Computed values

Q: What does r2SCAN-D4//ωB97X-D3(BJ) give for gaseous WOBr2 (name: dibromooxotungsten) (remark: the singlet is spin-contaminated, so the true gap may differ much; a ground state's spin is unsure)?
A: The E$_{el}$(S = 0) − E$_{el}$(S = 1) is 0.05 eV.

Q: What does transition-state theory on optB88-vdW//r2SCAN+rVV10 give for benzaldehyde adsorbed on Cu(111) (clean surface) (0.88 nm² surface unit cell, gas-phase pressure of 10 Pa) (remark: not checked against measurements)?
A: The log10 of the fractional coverage of physisorbed or chemisorbed intact molecules in equilibrium with the gas at 250 °C, not counting reactions is -10.0.

Q: What does DFT-r2SCAN give for (0001) cleavage through a layer of substitutional S on Ru sites in Ru [No. 194] (3.95 S atoms/nm² (1 per 4 primitive surface cells), charge-neutral supercell, cleaved between atomic layers 2.13 Å apart)?
A: The decohesion energy without relaxation at a separation of 2.2 Å beyond the equilibrium interplanar spacing is 4.004 J m-2 and the unrelaxed cleavage energy at full separation is 4.409 J m-2.

Q: What does HSE06 on r2SCAN geometries give for an O atom (bonded to 3 In and 1 Ga; 3.13 Å from the defect) at interstitial H (charge +1; as a hydroxyl; nearest metals In at 2.6 Å, In at 2.6 Å, In at 2.9 Å, In at 3.2 Å and Ga at 3.4 Å) in In-Ga-O in the amorphous phase (In:Ga at. ratio 2:1) (remark: such values missed their lab check; a learned potential made the glass)?
A: The nuclear quadrupole coupling constant C_Q of ¹⁷O is 2.45 MHz.